Calculated properties

We ran PBE on monoclinic Cs3KAg2Bi2 intermetallic (Pm) and found that its a is 7.021 Å, its b is 6.945 Å, its c-axis length is 7.545 Å, its crystallographic density D_x is 5.059 g/cm³, its average nearest-neighbour interatomic distance is 3.360 Å and its β (conventional cell) is 107.1 degrees.